Computed values

1. M-phase (P21/c) HfO2 (-101) film with 8 layers of metal ions and vacuum on both sides, bare slab, in-plane cell relaxed, areas from the unrelaxed cell: r2SCAN+rVV10 (remark: this method missed its lab check) change from the bulk in the spacing between cation layers 1 and 2 (counted from the surface, mean of both faces) -9.2 %, change from the bulk in the spacing between cation layers 2 and 3 (counted from the surface, mean of both faces) -0.5 %, change from the bulk in the spacing between cation layers 3 and 4 (counted from the surface, mean of both faces) 1.0 %, change from the bulk in the spacing between cation layers 4 and 5 (counted from the surface, mean of both faces) -1.2 %
2. M-phase (P21/c) ZrO2 (011) film with 8 layers of metal ions and vacuum on both sides, bare slab, in-plane cell relaxed, areas from the unrelaxed cell: r2SCAN+rVV10 (remark: this method missed its lab check) change from the bulk in the spacing between cation layers 1 and 2 (counted from the surface, mean of both faces) -16.1 %, change from the bulk in the spacing between cation layers 2 and 3 (counted from the surface, mean of both faces) 5.3 %, change from the bulk in the spacing between cation layers 3 and 4 (counted from the surface, mean of both faces) -2.5 %, change from the bulk in the spacing between cation layers 4 and 5 (counted from the surface, mean of both faces) 1.5 %
3. free-standing (111) slab of polar orthorhombic (Pca21) Hf0.5Zr0.5O2 with 5 cation layers, c as the polar axis, Hf layers alternating with Zr layers, each surface carrying 1 adsorbed NH3 per 45 Å²: r2SCAN+rVV10 (remark: not checked against measurements) change from the bulk in the spacing between cation layers 1 and 2 (counted from the polarization's positive face) -1.3 %, change from the bulk in the spacing between cation layers 2 and 3 (counted from the polarization's positive face) 0.7 %, change from the bulk in the spacing between cation layers 3 and 4 (counted from the polarization's positive face) 0.6 %, change from the bulk in the spacing between cation layers 4 and 5 (counted from the polarization's positive face) 0.3 %